At the rev-vdW-DF2 level, a 2D sheet of rhombohedral GeSb2STe3 (R3m, #160) (1L) (remark: doubtful) shows an electron affinity of 4.27 eV.
According to rev-vdW-DF2, orthorhombic PbSnNF (Pmm2, #25) has a lattice constant a of 3.566 Å, a lattice constant b of 4.278 Å, a lattice constant c of 4.967 Å, a density of 7.866 g/cm³, a mean distance to the nearest neighbour of 2.275 Å and a mean spacing of the layers of 4.967 Å.
According to r2SCAN+rVV10, Mg(Si) (next to 2 Ge and 2 Si) in orthorhombic GeSi5 (Imm2, #44) (sublattice concentration 1/25) (remark: doubtful: the moment doesn't fit the electron count, so bands are partly filled on this k-mesh) has a computed widest gap near the Fermi level of 0.391 eV and a computed gap between filled and empty levels of 0.000 eV.
According to GGA-PBE, Al(Ti) in cubic ScTi3N4 (Pm-3m, #221) (sublattice concentration 1/12) has a substitution energy of 1.75 eV.